{"compound": "N at the Σ13 (510)[001] symmetric tilt grain boundary in bcc Mo", "system": "most stable site, one solute atom per 0.76 nm²", "method": "r2SCAN", "minimum N-Mo distance from the solute [Å]": 2.04, "Q_Bader(N solute) [e]": -1.56, "V_Vor(N solute) [Å^3]": 9.7}